Calculated properties

ZnGeP₂ (P4̄m2), reaction: release_Zn by the RPA on a reaction (on r2SCAN's orbitals) -> energy to give off solid Zn by the RPA 0.94 eV per Zn atom